DFT results

| compound | system | theory | closest approach of the molecule's C to any surface Ru atom [Å] | z-position of the precursor Ru relative to the top heavy atom of the undisturbed layer [Å] | total Bader charge of the adsorbed molecule [e] |
|---|---|---|---|---|---|
| bare Ru(0001) | tricarbonyl(1,3-cyclohexadiene)ruthenium adsorbed on a full inhibitor layer of trimethoxy(propyl)silane (bound by Si(nPr)(OMe)3 → SiC6H15O3* + ½ H2; 1.9 per nm²), less one molecule per cell,, 1.57 nm² cell | r²SCAN+rVV10 | 3.07 | -0.2 | -0.15 |